Ca$_{3}$PdGe$_{3}$ (Cmcm, no. 63)
functional: r2SCAN
mean atomic volume: 22.5 A^3/atom